4H-SiC (P63mc), vanadium (V, which isn't a vacancy) on Si's site next to a vacancy of C, 4H polytype, charge -2, spin 1/2, on the hexagonal site of C and the quasi-cubic site of Si, about Cs symmetry, nucleus: Si with 3 C at 1.92 to 1.96 Å and 1 V at 2.58 Å, 2.58 Å from the atom with the most spin, mean of 2 alike / r²SCAN on HSE06 geometries / net spin on the atom (in its Voronoi cell) -0.042 electrons
silicon, defect pair of substitutional germanium and substitutional tellurium (GeSi–TeSi), charge +1, spin 1/2, about C3v symmetry, nucleus: Si with 4 Si at 2.35 to 2.36 Å, 5.73 Å from the atom with the most spin, mean of 3 alike / r²SCAN on HSE06 geometries (remark: probably depends on the cell's size; sensitive to the k-mesh) / net spin on the atom (in its Voronoi cell) 0.006 electrons
hafnia (Pca2_1), defect pair of lanthanum substituting for hafnium and interstitial hydrogen (La_Hf–H_i), charge +1, spin 1/2, about C1 symmetry, nucleus: Hf with 7 O at 2.02 to 2.24 Å, 2.11 Å from the atom with the most spin / DD-PBE0 on HSE06 geometries (remark: a lower, rearranged state exists; the electron may be partly the host's own) / net spin on the atom (in its Voronoi cell) -0.011 electrons
monoclinic zirconium dioxide, strontium substituting for zirconium (SrZr), charge -1, spin 1/2, about C1 symmetry, nucleus: Zr with 7 O at 2.03 to 2.32 Å, 3.92 Å from the atom with the most spin / HSE06 hybrid DFT (remark: this charge is never the stable one) / net spin on the atom (in its Voronoi cell) 0.006 electrons / net s spin on the atom (in its PAW sphere) 0.002 electrons / net p spin on the atom (in its PAW sphere) 0.002 electrons / net d spin on the atom (in its PAW sphere) 0.002 electrons